1. HfZrPt$_2$Ga$_4$ intermetallic in Amm2, no. 38: LDA (remark: doubtful: it includes the strain energy of another functional's geometry) E$_{form}$ -0.78 eV per atom
2. hafnium copper silicide (HfCu$_2$Si$_2$) in I4/mmm, no. 139: revTPSS (remark: doubtful: it includes the strain energy of another functional's geometry) E$_{form}$ -0.45 eV per atom
3. calcium carbide (Ca$_2$C) in Fm$\bar{3}$m, no. 225: PBEsol+SOC E$_{form}$ 0.29 eV per atom
4. potassium gallium bismuth oxide (K$_2$GaBiO$_4$) in P2/m, no. 10: HSE06 E$_{form}$ -1.35 eV per atom
5. CrTi$_2$SiC$_4$ in P3m1, no. 156: r2SCAN E$_{form}$ -0.14 eV per atom
6. K2CrOCl5 in Cm: r2SCAN E$_{form}$ -1.65 eV per atom
7. yttrium nickel silicide (YNi$_4$Si) in Cmmm, no. 65: PBEsol E$_{form}$ -0.64 eV per atom
8. cadmium aluminum telluride (Cd$_3$Al$_2$Te$_6$) in R3, no. 146: r2SCAN+D4 (remark: doubtful: it includes the strain energy of another functional's geometry) E$_{form}$ -0.52 eV per atom
9. TiIrNiZn intermetallic in I$\bar{4}$m2, no. 119: LDA E$_{form}$ -0.59 eV per atom
10. TiMo$_5$Ir$_2$ intermetallic in P$\bar{4}$m2, no. 115: MACE-MPA-0 (machine-learned potential) E$_{form}$ -0.22 eV per atom
11. Zr3WIn2C2 in P3m1: optB86b-vdW E$_{form}$ -0.56 eV per atom
12. SrCaF4 in I41/amd: HSE06 E$_{form}$ -4.07 eV per atom